Simulation summary

| compound | symmetry | system | method | result |
|---|---|---|---|---|
| In3GaGeTe5 | C2, No. 5 | arsenic replacing tellurium (AsTe) (site 5 of 5), 1-in-15 replacement | r²SCAN | lattice constant a 7.450 Å; lattice constant b 21.47 Å; lattice constant c 4.295 Å; mean distance from the doped site to its 6 nearest neighbours 2.785 Å; change in volume per atom -1.694 % |
| Cu2Se | Cmcm | As substituting for Se, 25% As | r²SCAN | lattice constant a 3.927 Å; lattice constant b 7.476 Å; lattice constant c 7.206 Å; mean distance from the doped site to its 5 nearest neighbours 2.354 Å; change in volume per atom -1.106 % |
| Si3CGe2 | P3m1 | - | GGA-PBEsol | lattice constant a 3.641 Å; lattice constant c 9.117 Å; density 3.832 g/cm³; mean distance to the nearest neighbour 2.152 Å; shortest distance between two atoms 1.904 Å |
| germanium phosphide | - | arsenic replacing germanium (AsGe) (site 3 of 3) in a sheet, 1-in-18 replacement | GGA-PBEsol | lattice constant a 3.615 Å; lattice constant b 21.17 Å; height between the outermost atoms 5.068 Å; mean distance from the doped site to its 4 nearest neighbours 2.448 Å; change in area per atom -0.003 % |
| CoCu | P-3m1 | - | GGA-PBE | lattice constant a 2.521 Å; lattice constant c 12.50 Å |
| WSiC2 | P63mc, No. 186 | aluminum replacing silicon (AlSi), 1-in-8 replacement | GGA-PBEsol | lattice constant a 3.112 Å; lattice constant c 11.13 Å; mean distance from the doped site to its 4 nearest neighbours 2.004 Å; change in volume per atom 0.909 % |
| Hf8C5 | R-3m | O substituting for C (site 3 of 3), 1 in 10 | GGA-PBEsol | lattice constant a 6.501 Å; lattice constant c 15.76 Å; mean distance from the doped site to its 6 nearest neighbours 2.310 Å; change in volume per atom -0.856 % |
| TiTaC2 | R-3m, No. 166 | niobium replacing tantalum (NbTa), 1-in-7 replacement | GGA-PBEsol | lattice constant a 3.095 Å; lattice constant c 15.10 Å; mean distance from the doped site to its 6 nearest neighbours 2.207 Å; change in volume per atom 0.016 % |